[r²SCAN on HSE06 geometries] 4H-SiC, complex formed by sulfur at the carbon position and vanadium at the silicon position, 4H polytype, charge +1, spin 1, on the quasi-cubic site of C and the quasi-cubic site of Si, about C3v symmetry, nucleus: C with 4 Si at 1.87 to 1.89 Å, 4.05 Å from the atom with the most spin, mean of 6 alike: local spin population from Voronoi analysis = 0.007 electrons
[ωB97M-V//r²SCAN+rVV10] Ta(NMe2)5 adsorbed on bare wurtzite ZnO(10-10), molecular adsorption, coverage 0.54 nm⁻² (remark: not checked against measurements): adsorption energy, negative when adsorption is favourable = -2.62 eV